DFT results

Formula; Case; Functional; Remark; Initial-state Ga 1s core-level binding energy shift relative to the Ga average in the defect-free film [eV]; ΔEB(Ga 1s, initial state) with respect to the same site in the defect-free cell [eV]
amorphous InGaZnO4 (cooled at 3 K/ps); "Ga atom (bonded to 6 O; 4.00 Å from the defect) at an O vacancy (charge +2; the missing O was bonded to 2 In, 1 Ga and 1 Zn; nearest metals In at 2.0 Å, Zn at 2.1 Å, Ga at 2.3 Å, In at 2.8 Å and In at 2.8 Å)"; r²SCAN; "not checked against measurements; a learned potential made the glass; includes a lasting rearrangement of the glass; without the cell's charged background, about 0.2 eV higher per unit of positive charge; with the core hole its sign may differ"; -0.05; -0.15